{"formula": "Na4ZnNiO3", "sg": "P4/mmm", "xc": "DFT-r2SCAN", "enthalpy of formation [eV per atom]": -1.03}
{"formula": "monoclinic BiCuTiO4", "sg": "P21/c", "xc": "r2SCAN+rVV10", "D_calc [g/cm³]": 7.62, "energy relative to competing phases [meV per atom]": 51, "cohesive energy [eV per atom]": 5.31}
{"formula": "monoclinic BeB2C2", "sg": "Pm", "xc": "diffusion Monte Carlo on cohesion (with LDA's fixed nodes, against r2SCAN)", "diffusion Monte Carlo correction to the cohesive energy [eV per atom]": -0.16}
{"formula": "monoclinic PtSbPS4", "sg": "C2/m", "xc": "r2SCAN+rVV10", "V/N [A^3/atom]": 23.1}